DFT (r2SCAN) gives MgCu9Sb2 (R-3m) a permittivity at 633 nm (ε1) of -17 and a permittivity at 633 nm (ε2) of 19.
DFT (r2SCAN) predicts that Ca5YAu6 (Immm, #71) has a nearest neighbours (Y–Au) of 3.02 Å and a nearest neighbours (Ca–Au) of 3.08 Å.
r2SCAN+rVV10 predicts that Cs2Mg(SCN)4·2H2O (C2/c, #15) has a distance to the next valence band of 0.00 eV.
DFT (r2SCAN) predicts that Mn2Fe3Zn (P4/mmm, #123) has a field gradient Vzz (Mn) of -2.22 ×10²¹ V/m², a field gradient's asymmetry (Mn) of 0.00, a quadrupole coupling size (Mn) of 17.7 MHz, a highest NQR line (Mn) of 5.31 MHz, a field gradient Vzz (Zn) of -3.15 ×10²¹ V/m² and a field gradient's asymmetry (Zn) of 0.00.